First-principles data

[LDA] SrCaGeO₄ (Cmcm, #63) (remark: doubtful: it includes the strain energy of another functional's geometry): formation energy = -2.81 eV per atom
[PBEsol] HfZrTi2Nb4Ge4 (Amm2): density of states within about 0.4 eV of the Fermi level = 0.550 states/eV per atom
[HSE06] NbTaCu₂Al₄ (C2, #5): volume = 15.2 Å³ per atom
[HSE06] MgCdZnTe₃ (P6₃mc, #186): electron effective mass = 0.13 electron masses
[PBEsol] Fr₄K₂ICl₅ (P3̄m1, #164): electron effective mass = 0.39 electron masses
[HSE06] cubic KTaO₃: electron effective mass = 0.41 electron masses; vs lab value: electron mass 0.8 m_e (perovskite, density-of-states, Seebeck coefficient)
[PBEsol+DMFT] Y₅NiS₄ (I4/m, #87): largest lasting moment of a d shell in the paramagnet = 0.037 μB, largest instantaneous moment of a d shell = 0.991 μB, mass enhancement of the quasiparticles = 1.022
[PBEsol+DMFT] BiTiO₃ (R3̄c, #167): largest lasting moment of a d shell in the paramagnet = 0.319 μB, largest instantaneous moment of a d shell = 1.280 μB, mass enhancement of the quasiparticles = 1.675
[MACE-MPA-0 (machine-learned potential)] Mg₂Zn₃SSe₄ (R3m, #160): shear modulus (Hill average) = 21.82 GPa, Young's modulus (Hill average) = 57.63 GPa, elastic constant C11 = 89.74 GPa, elastic constant C12 = 39.51 GPa, elastic constant C13 = 31.69 GPa, elastic constant C33 = 96.81 GPa
[rSCAN] tetragonal Mo₂B (I4/mcm, #140): density of states within about 0.2 eV of the Fermi level = 0.642 states/eV per atom
[PBEsol] PbSrTi₂O₆ (P4/mmm, #123), at 2 GPa (remark: doubtful): hole mass (harmonic mean over directions) = 1.375 m_e
[PET-OMAD-S (machine-learned potential)] CaCu₂In₂S₅ (P1, #1): lowest optical phonon at the zone centre (negative if imaginary) = 37.42 cm⁻¹
[r²SCAN+SOC] Pt₄Zn₃Al (I4/mmm, #139): formation energy = -0.72 eV per atom
[PET-MAD-S 1.6+D3(BJ) (machine-learned potential)] C₁₀H₁₀Br₄N₂Pt (C2/m, #12) (remark: without LO-TO splitting): highest zone-center phonon = 3238 cm⁻¹
[r²SCAN+D3(BJ)] Nb₂SnTe₆ (C2/m, #12): formation energy = -0.26 eV per atom
[LAK] TaNbO₄ (Pmn2₁, #31): density of states within about 0.4 eV of the Fermi level = 0.413 states/eV per atom